First-principles data

Au2 Ni1 Pd3 Zn2 [Fmmm] was studied in GGA-PBEsol (remark: doubtful: the cell and its end members may not have kept one structure), where its energy of mixing from Ni2AuZn and Pd2AuZn in the P4/mmm structure equals 17.88 meV/atom.
Au2 Ni3 Pd1 Zn2 [Fmmm] was studied in SevenNet-l3i5 (machine-learned potential) (remark: doubtful: the cell and its end members may not have kept one structure), where its energy of mixing from Ni2AuZn and Pd2AuZn in the P4/mmm structure equals 14.33 meV/atom.
Au1 Ni1 Pd1 Zn1 [Pmmm] was studied in r²SCAN (remark: doubtful: the cell and its end members may not have kept one structure), where its energy of mixing from Ni2AuZn and Pd2AuZn in the P4/mmm structure equals 7.619 meV/atom.